Computed values

At the r2SCAN molecular dynamics level, one impact of a neutral 8 eV He atom on bare W(100) slab (incident along the normal, on a line that passes 1.16 Å from W at the top and 1.63 Å from W at the top, slab at 0 K, depths below the host's highest atom, negative above it) (remark: one trajectory, not a mean) shows a kinetic energy of the slab (at 23.8 fs) of 0.65 eV, a kinetic energy of the slab (at 28.3 fs) of 0.78 eV, a kinetic energy of the slab (at 32.1 fs) of 0.79 eV, a kinetic energy of the slab (at 35.7 fs) of 0.77 eV, a kinetic energy of the slab (at 39.2 fs) of 0.74 eV and a kinetic energy of the slab (at 42.7 fs) of 0.70 eV.
At the r2SCAN molecular dynamics level, one impact of a neutral 48 eV Ar atom on graphite(0001) (incident along the normal, on a line that passes 0.08 Å from C at the top and 1.36 Å from C at the top, slab at 0 K, depths below the host's highest atom, negative above it) (remark: one trajectory, not a mean) shows a kinetic energy of the slab (at 38.5 fs) of 10.71 eV, a kinetic energy of the slab (at 80.7 fs) of 18.27 eV, a kinetic energy of the slab (at 93.7 fs) of 14.76 eV, a kinetic energy of the slab (at 105.2 fs) of 14.29 eV, a kinetic energy of the slab (at 125.3 fs) of 14.36 eV and a kinetic energy of the slab (at 135.3 fs) of 17.98 eV.
At the r2SCAN molecular dynamics level, one impact of a neutral 50 eV Ar atom on clean Si(100)-p(2×2) with buckled dimers (incident at 30° from the normal, on a line that passes 0.40 Å from Si 0.7 Å below the top and 1.33 Å from Si 1.4 Å below the top, slab at 0 K, depths below the host's highest atom, negative above it) (remark: one trajectory, not a mean) shows a kinetic energy of the slab (at 243.5 fs) of 7.71 eV and a kinetic energy of the slab (at 369.5 fs) of 6.53 eV.
According to r2SCAN molecular dynamics, one impact of a neutral 5 eV H atom on fluorinated (-111)-oriented surface of monoclinic-phase HfO<sub>2</sub> with fluorine at 18.3 atoms per square nanometre (incident along the normal, aimed at a point 0.1 Å from the highest Hf atom, on a line that passes 0.54 Å from F 1.8 Å above the top and 0.10 Å from Hf at the top, slab at 0 K, depths below the host's highest atom, negative above it) (remark: the total energy wasn't well conserved; one trajectory, not a mean) has a kinetic energy of the slab (at 11.8 fs) of 0.46 eV, a kinetic energy of the slab (at 14 fs) of 0.51 eV, a kinetic energy of the slab (at 21 fs) of 0.36 eV, a kinetic energy of the slab (at 27.9 fs) of 0.32 eV, a kinetic energy of the slab (at 34.8 fs) of 0.42 eV and a kinetic energy of the slab (at 41.4 fs) of 0.45 eV.
According to r2SCAN molecular dynamics, one impact of a neutral 4 eV Xe atom on bare Pt(111) slab (incident at 45° from the normal, on a line that passes 0.44 Å from Pt at the top and 1.89 Å from Pt at the top, slab at 0 K, depths below the host's highest atom, negative above it) (remark: one trajectory, not a mean) has a kinetic energy of the slab (at 1.3 fs) of 0.00 eV, a kinetic energy of the slab (at 27.2 fs) of 0.00 eV, a kinetic energy of the slab (at 53.6 fs) of 0.00 eV, a kinetic energy of the slab (at 80.1 fs) of 0.00 eV, a kinetic energy of the slab (at 107.5 fs) of 0.03 eV and a kinetic energy of the slab (at 137.4 fs) of 0.24 eV.
According to r2SCAN molecular dynamics, one impact of a neutral 15 eV Ar atom on bare Cu(111) slab (incident along the normal, aimed at a point 0.1 Å from the highest Cu atom, on a line that passes 0.10 Å from Cu at the top and 1.36 Å from Cu 2.1 Å below the top, slab at 0 K, depths below the host's highest atom, negative above it) (remark: one trajectory, not a mean) has a kinetic energy of the slab (at 1.3 fs) of 0.00 eV, a kinetic energy of the slab (at 8.9 fs) of 0.00 eV, a kinetic energy of the slab (at 16.6 fs) of 0.00 eV, a kinetic energy of the slab (at 24.4 fs) of 0.01 eV, a kinetic energy of the slab (at 35.1 fs) of 3.70 eV and a kinetic energy of the slab (at 60.2 fs) of 5.89 eV.
According to r2SCAN molecular dynamics, one impact of a neutral 25 eV Ar atom on Cl:Si<sub>0.5</sub>Ge<sub>0.5</sub>(100)-2×1 with one terminal Cl on each of the two atoms of every dimer (incident along the normal, aimed at a point 0.1 Å from the highest atom, which is Cl, on a line that passes 0.10 Å from Cl 2.0 Å above the top and 0.75 Å from Ge at the top, slab at 0 K, depths below the host's highest atom, negative above it) (remark: one trajectory, not a mean) has a kinetic energy of the slab (at 63.9 fs) of 17.88 eV, a kinetic energy of the slab (at 87.5 fs) of 11.68 eV, a kinetic energy of the slab (at 129.2 fs) of 8.56 eV and a kinetic energy of the slab (at 465.2 fs) of 6.47 eV.
At the r2SCAN molecular dynamics level, one impact of a neutral 25 eV H atom on rearranged form of amorphous SiO2 with F (incident along the normal, aimed at a point 0.1 Å from the highest Si atom, on a line that passes 0.89 Å from F 0.8 Å above the top and 0.10 Å from Si 0.4 Å below the top, slab at 0 K, depths below the host's highest atom, negative above it) (remark: one trajectory, not a mean; a learned potential made the glass) shows a kinetic energy of the slab (at 0.1 fs) of 0.00 eV, a kinetic energy of the slab (at 1 fs) of 0.00 eV, a kinetic energy of the slab (at 2 fs) of 0.00 eV, a kinetic energy of the slab (at 2.9 fs) of 0.00 eV, a kinetic energy of the slab (at 3.8 fs) of 0.03 eV and a kinetic energy of the slab (at 4.9 fs) of 0.27 eV.
At the r2SCAN molecular dynamics level, one impact of a neutral 25 eV Ar atom on rearranged form of amorphous Si3N4 with NH2 and NH (incident along the normal, aimed at a point 0.1 Å from the highest Si atom, on a line that passes 0.60 Å from H 0.7 Å above the top and 0.66 Å from N at the top, slab at 0 K, depths below the host's highest atom, negative above it) (remark: the total energy wasn't well conserved; one trajectory, not a mean; a learned potential made the glass) shows a kinetic energy of the slab (at 36.8 fs) of 13.07 eV, a kinetic energy of the slab (at 50.7 fs) of 7.86 eV, a kinetic energy of the slab (at 80.8 fs) of 8.74 eV, a kinetic energy of the slab (at 108.7 fs) of 8.91 eV, a kinetic energy of the slab (at 153.9 fs) of 7.10 eV and a kinetic energy of the slab (at 174.7 fs) of 8.25 eV.
At the r2SCAN molecular dynamics level, one impact of a neutral 15 eV Ar atom on MoS<sub>2</sub> monolayer (incident along the normal, aimed at a point 0.1 Å from the highest Mo atom, on a line that passes 1.77 Å from S at the top and 1.80 Å from S at the top, slab at 0 K, depths below the host's highest atom, negative above it) (remark: one trajectory, not a mean) shows a kinetic energy of the slab (at 75.4 fs) of 3.35 eV, a kinetic energy of the slab (at 93.7 fs) of 2.99 eV, a kinetic energy of the slab (at 109.1 fs) of 6.18 eV, a kinetic energy of the slab (at 123.8 fs) of 7.19 eV, a kinetic energy of the slab (at 166.7 fs) of 5.04 eV and a kinetic energy of the slab (at 377.2 fs) of 4.00 eV.